DFT results

r2SCAN meta-GGA gives orthorhombic PtU₂Si₃ (space group Pmm2, orthorhombic) a magnetic moment of 0.00 Bohr magnetons per atom.
r2SCAN meta-GGA predicts that TaMnSb (space group F-43m) has a magnetic moment of 0.33 Bohr magnetons per atom.
HSE06 hybrid DFT gives NaYBe2F8 (space group I-4m2) a magnetic moment of 0.00 Bohr magnetons per atom.
r2SCAN meta-GGA predicts that Ba5Re3O15Cl (space group P63cm) has a magnetic moment of 0.00 Bohr magnetons per atom.
HSE06 hybrid DFT gives triclinic LiBeSO₄F (space group P1̄, triclinic) a magnetic moment of 0.00 Bohr magnetons per atom.
r2SCAN meta-GGA predicts that hexagonal Co₂B (space group P6₂22, hexagonal) has a magnetic moment of 0.90 Bohr magnetons per atom. Experiment gives Co2B (Al2Cu type, I4/mcm) a saturation moment per atom of 0.507 μB (bulk magnetic measurements).
DFT (PBE) gives Th3Rh3Bi4 (space group I-43d) a magnetic moment of 0.00 Bohr magnetons per atom.
r²SCAN+U+rVV10 gives orthorhombic FeCo₂Cl₆ (space group Pnnm, orthorhombic) a magnetic moment of 0.00 Bohr magnetons per atom.
r2SCAN meta-GGA predicts that orthorhombic ThSO₇Se (space group Pmn2₁, orthorhombic) has a magnetic moment of 0.00 Bohr magnetons per atom.
DFT (PBE) predicts that hexagonal SnPt₂Lu (space group P6₃/mmc, hexagonal) has a magnetic moment of 0.00 Bohr magnetons per atom.
DFT (PBE) predicts that orthorhombic CrNi₂Cs₂S₄ (space group Cmcm, orthorhombic) has a magnetic moment of 0.00 Bohr magnetons per atom.
r2SCAN meta-GGA predicts that AgInS2 (space group R-3m) has a magnetic moment of 0.00 Bohr magnetons per atom.